DFT results

compound & space group & method & formation energy per atom [eV/atom] \\
\hline
ZnAlAsSe & Pmm2, No. 25 & r2SCAN & -0.70 \\
Mg₂ZnTe₃ & Cmc2₁, No. 36 & r2SCAN+rVV10 & -0.85 \\
Be₈Cd₈Sn₁₆BiP₃₁ & P1, No. 1 & r2SCANh & -0.20 \\
V₃Mn₂Ru & P4/mmm, No. 123 & r2SCAN & -0.26 \\
Ca₃Ni₂Ga₉ & Immm, No. 71 & r2SCAN & -0.48 \\
Cd₂Si₂As₃P & C2, No. 5 & r2SCAN & -0.22 \\
Ce2Zn17 & R-3m & r2SCAN & -0.28 \\
In₂AlP₃ & Imm2, No. 44 & HSE06 & -0.46 \\